C20H16Br2 (P-1), +0.75% (001) biaxial strain by HSE06+D3 => unit cell dimension a 4.507 Å, length of lattice vector b 7.529 Å, unit-cell edge length c 12.39 Å, crystallographic density D_x 1.688 g/cm3, average nearest-neighbor distance ⟨d_NN⟩ 1.180 Å, smallest first-neighbour distance of carbon 1.082 Å
Zr4NiPt3Ge4 (Pm) by PET-OMat-S (machine-learned potential) => formation energy -0.94 eV/atom
Co3Al4 (I4/mmm) by SevenNet-0 (machine-learned potential) => atomic volume 12.6 Å3/atom
CsPbSiO3F (P-6m2) by SevenNet-0+D3(BJ) (machine-learned potential) => formation energy -2.08 eV/atom